Calculations on HgZnO₂ in R3̄m ((101̄0) in-plane biaxial strain of -1.6%) with r²SCAN (remark: doubtful: a label or description may not fit the structure that was computed) yield a hole mass (harmonic mean over directions) of 1.145 m_e, an energy relative to the unstrained cell of 3.298 meV/atom and a mean in-plane stress, positive in tension of -2.677 GPa.